tetragonal ordered Si₀.₂₅Ge₀.₇₅ (space group P-4m2) by Tersoff (force field) -> V/N 21.9 A^3/atom
trigonal MoWSSe₃ (space group P3m1), antimony atom occupying a molybdenum lattice site, sublattice concentration 1/4 by PBE+D3(BJ) -> total spin moment m_s of the cell 0.998 μB, maximum spin magnetic moment on a single atom 0.227 μB
InBr (space group Cmcm), sheet, 1 layer by SCAN -> VBM depth below vacuum 5.35 eV
rutile-type silicon(IV) oxide, (100) surface, t_film = 12.6 Å by DFT (LDA) (remark: doubtful: it includes the strain energy of another functional's geometry) -> γ_surf 1.81 J m⁻²; vs experiment: SiO2 (amorphous): mean surface energy 0.259 J/m² (296 K, surface in air, HF solution calorimetry)
Al2AsN (space group Cm) by DFT (PBEsol) -> density of states N(E) averaged over approximately E_F ± 0.4 eV 0.054 states/eV per atom
orthorhombic lanthanum orthotantalate, (010) surface, t_film = 15.0 Å by DFT (PBE) -> VBM depth below vacuum 6.12 eV
rhombohedral BiSbI₆ (space group R-3) by hybrid DFT (HSE06) (remark: doubtful: it includes the strain energy of another functional's geometry) -> mixing energy relative to BiI₃ and SbI₃ in the R-3 structure 0.546 meV atom⁻¹
TiGeSb (space group P4/nmm), (100) surface, 3.7 Å film by DFT (LDA) -> vacuum work function 4.41 eV
monoclinic metallic silver (Ag) (space group C2/m) by PBE+D3(BJ) -> density of states N(E) averaged over approximately E_F ± 0.2 eV 0.274 states/eV per atom, avg. Fermi velocity v_F 13.91 10⁵ m/s
tetragonal NbK₃O₈ (space group I-42m), rubidium atom occupying a potassium lattice site (8-fold site), sublattice concentration 1/12 by DFT (LDA) -> calculated largest E_g near the Fermi energy 2.636 eV, calculated energy gap between occupied and unoccupied states 2.636 eV
gallium monoselenide (GaSe), neutral gallium antisite on the selenium site in a sheet, Se-rich environment, 32 atoms per supercell by DFT (PBEsol) -> defect formation enthalpy ΔH_f 4.05 eV
rhombohedral AlGa₂InO₆ (space group R3) by B3LYP (remark: doubtful: it includes the strain energy of another functional's geometry) -> mixing energy relative to Ga₃AlO₆ and In₃AlO₆ in the R3 structure 17.16 meV atom⁻¹
Li2BrI (space group P3m1), neutral Br vacancy, 36-atom cell by DFT (PBEsol) -> average outward movement of the atoms coordinating the defect site -0.088 angstrom, largest displacement of a host atom 0.261 angstrom
In2GaAl2As5 (space group Cm), (010) surface, 4.1 Å film by HSE06@PBE -> calculated smallest direct gap 2.481 eV
monoclinic lithium nickel dioxide (LiNiO₂) (space group C2/m) by DFT (LDA) -> net spin moment 0.25 μB per atom
tetragonal CuNiCo (space group I4mm), (110) surface, t_film = 8.7 Å by DFT (r2SCAN) (remark: doubtful: it includes the strain energy of another functional's geometry) -> γ_surf 2.24 J m⁻²
orthorhombic NbTiSi₄ (space group F222), (110) surface, t_film = 8.3 Å by DFT (r2SCAN) -> γ_surf 2.49 J m⁻²
fluorite cadmium difluoride, (111) surface, t_film = 9.5 Å by PET-MAD-S 1.6 (machine-learned potential) -> γ_surf 0.50 J m⁻²
hexagonal SnAgAu₂ (space group P-6m2) by DFT (PBEsol) -> density of states N(E) averaged over approximately E_F ± 0.2 eV 0.509 states/eV per atom, elastic constant C11 88.25 GPa, elastic constant C12 102.3 GPa, elastic constant C13 89.02 GPa, elastic constant C33 147.1 GPa, elastic constant C44 28.23 GPa
Nb2O5 (space group Pmmn), (010) surface, 19.5 Å film by HSE06@PBE -> calculated smallest direct gap 3.888 eV; vs experiment: bulk Nb2O5 (orthorhombic, Pbam): band gap 3.5 eV
orthorhombic PdNiSi₂ (space group Pmn2₁) by PET-OMat-S (machine-learned potential) -> ΔH_f -0.45 eV/atom
tetragonal CdTeMoO₆ (space group P-42₁m), ultrathin sheet, 1 monolayer by PBE0@PBE -> calculated band gap 5.33 eV; vs experiment: bulk CdTeMoO6 (tetragonal, P-421m): band gap 3.59 eV
nickel (Ni), (111)-oriented film, roughly 12 Å in thickness, outermost Ni sites occupied by Pd by DFT (PBEsol) -> density of states N(E) averaged over approximately E_F ± 0.2 eV 1.516 states/eV per atom, spin polarization P close to the Fermi level -74.12 %, maximum spin magnetic moment on a single atom 0.786 μB
trigonal Al₂CuNiPt (space group P3m1), neutral aluminum vacancy (next to 3 Al, 3 Cu, 2 Ni and 3 Pt), 30-atom supercell, referenced to the pure elements by SevenNet-l3i5 (machine-learned potential) -> defect formation enthalpy ΔH_f 3.16 eV